Task: estimate the HSE06-D3(BJ)//r²SCAN+rVV10 result for the etch step (*Ge)GeBr3 + HCl(g) → *GeH + GeBr3Cl(g) (HCl breaking the last Ge-Ge back bond; once the site has reacted with 2 Br2) on Ge(100)-(2×1):Br with one Br per dimer atom (1.28 nm² surface cell) (remark: includes the strain of a crowded layer; its k-points omit Γ, so the gap may be too wide).
Answer: theoretical energy gap E_g of the thin slab with its surface states prior to the reaction 1.46 eV, E_HOMO − E_vac of the slab before reaction -6.50 eV and pre-reaction lowest unoccupied energy level of the slab with respect to vacuum -5.04 eV